Calculated properties

According to DFT-r2SCAN, NbTi2C2 (space group No. 15) has a density of 5.628 g/cc, a mean NN distance of 2.122 Å, a length of lattice vector a of 5.343 Å, a b lattice parameter of 9.268 Å, a cell parameter along the c axis of 5.355 Å and a conventional unit cell angle β of 108.9 degrees.
According to DFT-r2SCAN, cubic CaSiO3 perovskite (space group No. 221) (+3% (110) biaxial strain) has a density of 4.041 g/cc, a mean NN distance of 1.948 Å, a distance from oxygen to the closest atom in its first coordination shell of 1.802 Å, a longest O bond length in the first coordination shell of 1.839 Å and a strain component in the direction normal to (110) of -1.196 %. In the lab, unstrained CaSiO3 (perovskite, Pm-3m) shows a density of 4.23 g/cm³ (298 K).
According to DFT-r2SCAN, In3As2Sb (space group No. 36) has a density of 5.562 g/cc, a mean NN distance of 2.676 Å, a length of lattice vector a of 4.418 Å, a b lattice parameter of 22.94 Å, a cell parameter along the c axis of 7.258 Å and a mean distance between the indium site and the 4 closest atoms of 2.712 Å.
At the DFT-r2SCAN level, BiMg2N3 (space group No. 36) shows a density of 5.753 g/cc, a mean NN distance of 2.088 Å, a length of lattice vector a of 10.45 Å, a b lattice parameter of 5.988 Å, a cell parameter along the c axis of 5.530 Å and an average nearest-neighbor distance around Bi (CN = 4) of 2.128 Å.
At the DFT-r2SCAN level, HgZn2CdSTe3 (space group No. 38) shows a density of 6.082 g/cc, a mean NN distance of 2.571 Å, a length of lattice vector a of 4.373 Å, a b lattice parameter of 8.643 Å, a cell parameter along the c axis of 12.41 Å and an average nearest-neighbor distance around Hg (CN = 4) of 2.773 Å.
At the DFT-r2SCAN level, Al3Ga3N4As2 (space group No. 156) shows a density of 4.779 g/cc, a mean NN distance of 1.990 Å, a length of lattice vector a of 3.404 Å, a cell parameter along the c axis of 17.17 Å and a mean distance between the nitrogen site and the 4 closest atoms of 2.011 Å.
At the DFT-PBEsol level, BiTlAuAgCl6 (space group No. 146) shows a density of 5.532 g/cc, a mean NN distance of 2.587 Å, a length of lattice vector a of 7.166 Å, an average nearest-neighbor distance around Ag (CN = 6) of 2.706 Å and an average nearest-neighbor distance around Au (CN = 6) of 2.954 Å.
At the DFT-r2SCAN level, IrTiGeSi (space group No. 99) shows a density of 9.808 g/cc, a mean NN distance of 2.608 Å, a length of lattice vector a of 2.901 Å, a cell parameter along the c axis of 6.854 Å and a mean distance between the titanium site and the 13 closest atoms of 2.819 Å.